Task: estimate the r2SCAN+rVV10 result for a slab model of the monoclinic HfO2 (-101) surface (P21/c, free-standing, 8 cation layers) (equilibrium in-plane lattice, per-area values based on the as-cut area, adsorbate-free) (remark: not checked against measurements).
Answer: lower principal in-plane strain from the bulk's lattice (positive if tensile) -2.37 %, higher principal in-plane strain from the bulk's lattice (positive if tensile) 1.39 % and energy gained by relaxing the in-plane lattice 22.1 meV per cation